Simulation summary

| Crystal | Symmetry | Method | Spin moment of Ti [μB] |
|---|---|---|---|
| Na$_2$Ti$_2$Sb$_2$O | I4/mmm | SCAN | 0.54 |
| Ti5Si3 | P63/mcm | PBE+D3 | 0.00 |
| titanium oxybromide (TiOBr) | Pmmn | revPBE | 0.06 |
| β-Ti3Au | Pm-3n | r²SCAN0 | 0.51 |